DFT results

hydroxylated m-HfO<sub>2</sub>(001) slab with 7.6 bridge-bonded OH per nm² of surface, surface O atom (bonded to 2 Hf; accepting an H bond from O; 0.7 Å below the adsorbate-free surface's top heavy atom) beside reacted HBr (split into Br (on Hf) and H (on O)), surface coverage 0.95 nm⁻² / HSE06 ΔSCF on r2SCAN+rVV10 geometries (remark: its lab check passed, but had no case like this; other products may be lower) / core-level O 1s binding energy (from the vacuum level of the adsorbate-free surface, calibrated to one measured line): 534.68 eV / core-level O 1s binding-energy shift (relative to the substrate's own line): -0.63 eV
polar orthorhombic (Pca2_1) HfO<sub>2</sub>, Al on 3.12% of cation sites, Y on 3.12% of cation sites, compensating O vacancies on 1.56% of O sites, fully relaxed, single Hf<sub>30</sub>AlYO<sub>63</sub> SQS / r²SCAN / mean static permittivity (at fixed strain): 21.7 / static permittivity along the long axis a (at fixed strain): 18.7 / static permittivity along b (at fixed strain): 23.5 / static permittivity along the polar axis c (at fixed strain): 23.0
a-Al<sub>2</sub>O<sub>3</sub>/a-In<sub>3</sub>GaZn<sub>2</sub>O<sub>8</sub> stack, added N atom (bonded to 4 In at 2.09 to 2.17 Å; 6.8 Å into the amorphous In3GaZn2O8 from the interface) at an O vacancy with added N (charge -1; 6.8 Å into the amorphous In3GaZn2O8 from the interface) in a stack / HSE (remark: one small model of the interface; includes a wider rearrangement of the stack) / intrinsic-atomic-orbital (IAO) charge of N (ground state): -0.94 e
Co in Fm-3m, Ti-C pair (Ti on Co's site and interstitial C), 108-site supercell / PBEsol on rescaled r2SCAN geometries (remark: not checked against measurements; only an order of magnitude, with no vibrational entropy) / log10 of the equilibrium pairing constant (the pairs' concentration over the product of the lone atoms', all per host atom, in dilute solution at 100 °C): 2.5 / log10 of the equilibrium pairing constant (the pairs' concentration over the product of the lone atoms', all per host atom, in dilute solution at 400 °C): 1.8
P adatom on single-layer 1T-ZrS<sub>2</sub> / transition-state theory on r2SCAN+rVV10 (remark: this method missed its lab check on barriers) / rate per path of hopping in the easiest direction (25 °C): 1.6e+06 s⁻¹ / rate per path of hopping in the easiest direction (100 °C): 2.6e+07 s⁻¹ / rate per path of hopping in the easiest direction (250 °C): 6.5e+08 s⁻¹ / rate per path of hopping in the easiest direction (400 °C): 3.8e+09 s⁻¹
NbSi<sub>2</sub> in P6<sub>2</sub>22, No. 180, isolated 0.79 nm thick (10-10) slab, 11-layer slab, Si-terminated on both sides, outermost Si–Si interlayer spacing 0.66 Å before relaxation, transport along [0001] at 300 K / r²SCAN (remark: not checked against measurements) / ballistic conductance per width: 3.84 G₀/nm / ballistic conductance per cross-sectional area: 0.379 ×10¹⁵ S/m² / ratio to the bulk's ballistic conductance per area: 1.12 / ratio to the bulk's conductivity (at the same constant relaxation time): 0.491
the aqueous oxidation of the Si-Ge bond of Si(OH)3-GeH3 (a cluster model of SiGe) by ClO⁻, 3 further explicit waters, etchant at 1 mol/L, one-step oxidation / PBE0-D3(BJ)/SMD//B3LYP-D4 (remark: this method missed its lab check) / Gibbs energy of the reactant complex relative to the separated reactants (25 °C): 6.9 kJ/mol / Gibbs energy of the transition state relative to the separated reactants (Si-O forms, Ge-O forms, Si-Ge breaks and O-Cl breaks, 25 °C): 42.0 kJ/mol / Gibbs energy of the product complex relative to the separated reactants (25 °C): -426.4 kJ/mol
Al<sub>2</sub>O<sub>3</sub>-covered 4H-SiC(0001), O atom (bonded to 3 Al at 1.80 to 1.95 Å; 4.8 Å from the defect's centre; 4.0 Å into the amorphous Al2O3 from the interface at the C face (000-1) of 4H-SiC) at an O vacancy (charge -1; spin moment 1 μB; 1.8 Å into the amorphous Al2O3 from the interface at the C face (000-1) of 4H-SiC) in a stack / PBEsol ΔSCF on HSE06 geometries (remark: atoms' shifts narrowly missed their lab check; one small model of the interface) / initial-state part of the O 1s shift (relative to the mean line inside the amorphous Al2O3 without the defect): 0.04 eV / final-state (screening) part of the O 1s shift (relative to the mean line inside the amorphous Al2O3 without the defect): -0.31 eV
AlN (space group P63mc) doped with 1.3×10²¹ cm⁻³ Y (2.78% of the Al sublattice), periodically repeated neutral dopants, lattice constants fixed at the undoped r2SCAN values, no SOC / HSE06 on r2SCAN geometries (remark: not checked against measurements) / mean energy of the second-lowest Y d level in the conduction band (above the valence band edge): 6.89 eV / bottom of the second-lowest Y d level in the conduction band (above the valence band edge): 6.89 eV / top of the second-lowest Y d level in the conduction band (above the valence band edge): 6.89 eV / filling of the second-lowest Y d level in the conduction band: 0.0 % / share on Y of the second-lowest Y d level in the conduction band: 48 %
bare WC(0001), ending in W, ordered monolayer of the carboxylic acid C5H10O2 (R-COOH → RCOO* + ½ H2, R = butyl), Γ = 5.47 molecules nm⁻², 2/cell / r2SCAN+rVV10 on rev-vdW-DF2 geometries (remark: not checked against measurements; a carboxylate has bent over, and binds through its carbon too) / reaction energy per molecule (from the uncoated surface and the gas, negative if favourable): -2.42 eV
4H-SiC, Cl<sub>C</sub>-B<sub>C</sub> associate, 4H polytype, charge +1, spin 1/2, on the hexagonal site of C and the quasi-cubic site of C, about Cs symmetry, nucleus: Si with 4 C at 1.88 to 1.91 Å and 1 Si at 2.62 Å, 2.62 Å from the atom with the most spin, mean of 2 alike / r2SCAN on HSE06 geometries (remark: the isotropic part lacks core polarization) / isotropic ²⁹Si hyperfine coupling a: -21.4 MHz / axial ²⁹Si hyperfine coupling b (A∥ = a + 2b): -0.81 MHz
V<sub>2</sub>AlC in P6<sub>3</sub>/mmc, No. 194, O<sub>i</sub>, p(O<sub>2</sub>) = 1 bar, compound formation neglected / r2SCAN+rVV10 on rescaled r2SCAN geometries (remark: not checked against measurements; beyond the dilute limit, so only a formal value) / log10 of the solubility in O atoms per host atom (100 °C): 40.9 / log10 of the solubility in O atoms per host atom (400 °C): 20.2 / log10 of the solubility in O atoms per host atom (800 °C): 10.7
α-cristobalite SiO2(101) with 4.9 single silanols per nm², band of the wag of CH2 bonded to two C (mixed with the C-C stretch of CH bonded to two C and Ru; bend of CH bonded to two C and Ru; one mode per cell) at the reacting site before the step O-Ru(EtCp)* + N2H4 → O-Ru(NHNH2)* + EtCpH (earlier: Ru(EtCp)(dmpd) binds at O-H and loses dmpd as Hdmpd; dmpd = 2,4-dimethylpentadienyl), 1.6 nm² cell / r2SCAN+rVV10 / share of the named motion in the band: 27 %
amorphous Ga-Zn oxide (Ga:Zn = 2:1), O atom (bonded to 1 Ga and 2 Zn; 2.75 Å from the defect) at an O vacancy holding two H (charge 0; as two H on metals; the missing O was bonded to 2 Ga and 1 Zn; nearest metals Ga at 2.0 Å, Zn at 2.0 Å, Ga at 2.3 Å, Ga at 3.2 Å and Ga at 3.2 Å) / r²SCAN (remark: such values missed their lab check; a learned potential made the glass) / quadrupole coupling C_Q of ¹⁷O: 4.82 MHz / field-gradient asymmetry η: 0.83
hydrogenated amorphous silicon, with 10% H (modelled as H12Si108), reaction Si-H + HCl → Si-Cl + H2 of one molecule with one Si-H bond, at one 1.49 Å bond picked as typical, with the attacked Si bonded to 2 H and 2 Si, and the leaving H to 1 Si / r2SCAN+rVV10 (remark: this method missed its lab check on reaction energies; a learned potential made the glass; some cells of the glass have a lower form) / free energy of reaction (each gas at 1 bar, with the by-product removed to the gas, 25 °C): -0.14 eV / free energy of reaction (each gas at 1 bar, with the by-product removed to the gas, 400 °C): -0.03 eV / free energy of reaction (each gas at 1 bar, with the by-product removed to the gas, 900 °C): 0.09 eV
Al(CH3)2 adsorbed on Al/Ni-terminated NiAl(110) precovered with 2.4 dmap per nm², 1.64 nm² cell, dmap: 1-dimethylamino-2-propoxide / optB88-vdW//rev-vdW-DF2 (remark: the same calculation in rev-vdW-DF2 missed its lab check on clean surfaces; the layer rearranges into a higher form than its reference, and a lower one may exist; the layer has a lower arrangement that the search missed) / formation energy (against Al(s), CH4(g) and H2(g)): 0.14 eV